First-principles data

* short-circuited Al(111)/wurtzite Al0.67Sc0.33N(0001)/Al(111) capacitor, t_FE = 8 cation layers, ordered alloy (minority-cation zigzag chains), Al (fcc) strained to the FE, abrupt interfaces, single domain: r2SCAN+rVV10 (remark: not checked against measurements; an electrode reconstructed) out-of-plane polarization in the film's middle as a share of the bulk's 101 %
* a shorted capacitor of polar (Pca21) Hf0.5Zr0.5O2 (001) between Ti-ended TiN(111) electrodes, 8 cation planes thick, ordered alloy, rock-salt TiN strained to fit the film, abrupt single-domain model, polarization counted from cubic fluorite: r2SCAN+rVV10 (remark: not checked against measurements; the film became distorted at an interface) out-of-plane polarization in the film's middle as a share of the bulk's 90 %
* zero-bias MIM junction of FE Hf0.5Zr0.5O2(001) (Pca2_1) with Mo(110) on both sides, 8 cation planes thick, ordered alloy, bcc Mo strained to fit the film, abrupt single-domain model, polarization counted from cubic fluorite, with 1 O removed for each outermost cation at its top interface, polarized toward the top interface: r2SCAN+rVV10 (remark: not checked against measurements) out-of-plane polarization in the film's middle as a share of the bulk's 79 %